Within r²SCAN, a freestanding [10-10]-oriented nanowire, 0.82 nm in diameter, of TaSi2 (No. 180) (wire stoichiometry Ta10Si20, 30 atoms in the 1D unit cell) is found to have a fraction of bulk bonds broken in the ideal cut (bond cutoff 3.13 Å) of 28 % and an undercoordinated atom fraction (as cut, before relaxation) of 80 %.